| crystal | system | theory | remark | result |
|---|---|---|---|---|
| amorphous Al2O3 with 7.2 F per nm² | surface F atom (bonded to Al, and to In of the adsorbate; 0.7 Å below the adsorbate-free surface's top heavy atom) beside intact adsorbed InMe3, coverage 0.90 per nm² | r2SCAN ΔSCF on r2SCAN+rVV10 geometries | its lab check passed, but had no case like this; one small patch, and a learned potential made the glass; the surface is metastable, as it has a lower form; at best metastable, as a reacted form is lower; a bond of the surface opens | fluorine 1s ionisation energy referred to the adsorbate-free surface's vacuum level after calibration against a single measured line 691.98 eV |
| bare Ru(0001) | F atom (bonded to Mo, and to Ru of the surface; F-Mo 2.10 Å, F-surface Ru 2.19 Å; one of 2 alike) of intact adsorbed MoF6, coverage 0.99 per nm² | r2SCAN ΔSCF on r2SCAN+rVV10 geometries | its lab check passed, but had no case like this; at best metastable, as a reacted form is lower | F 1s BE (vs. E_F, one-point calibration to experiment) 683.23 eV |